First-principles data

formula & symmetry & functional & hydrogenic donor ionization energy ED [meV] & donor Bohr radius [Å] & static dielectric constant for point-charge screening \\
\hline
monoclinic GaAlO3 & C2/m & r2SCAN & 67.99 & 11.1 & 9.5 \\